Formula, Symmetry, Case, Functional, Remark, ⁹¹Zr anisotropic hyperfine coupling constant b (A∥ = a + 2b) [MHz]
HfZrO4, Pc, "W on Hf's site next to a vacancy of O, polar orthorhombic phase, Hf and Zr in alternate (001) planes, charge 0, spin 1, on the O site with 2 Hf and 2 Zr at a mean 2.19 Å, about C1 symmetry, nucleus: Zr with 7 O at 2.04 to 2.29 Å, 3.46 Å from the atom with the most spin", DFT-HSE06, hardly checked against measurements for such a metal; the isotropic part lacks core polarization, -0.34
monoclinic ZrO2, P21/c, "Ga on Zr's site next to Si on Zr's site, charge 0, spin 1/2, about C1 symmetry, nucleus: Zr with 7 O at 2.06 to 2.22 Å, 2.22 Å from the atom with the most spin", DD-PBE0 on HSE06 geometries, "a lower, rearranged state exists; the isotropic part lacks core polarization", 0.66